Computed values

With PBE0@PBE, we obtain for ordered Ge0.5Si0.5O2 (Cmmm) (+1.5% biaxial strain in the (001) plane) a calculated lowest direct band-gap energy E_dir of 5.096 eV.
With DFT-PBEsol, we obtain for Al4HfTaC5 (R3m) a V/N of 11.4 A^3/atom.
With DFT-PBE, we obtain for In2GaAl3P2N4 (P1) (+1.2% biaxial strain in the (001) plane) a maximum first-shell Ga–neighbour separation r_max of 2.309 Å and a strain component in the direction normal to (001) of -0.840 %.
With DFT-PBEsol, we obtain for HfO2 (P42/nmc) (+3% biaxial strain in the (001) plane) a strain component in the direction normal to (001) of -1.033 %.